Q: What does PET-OMAD-S (machine-learned potential) give for a 2D form of ZnSnI4Br2 (remark: doubtful: the cell and its end members may not have kept one structure)?
A: The energy of mixing from ZnSnBr6 and ZnSnI6 as such sheets is 3.950 meV/atom.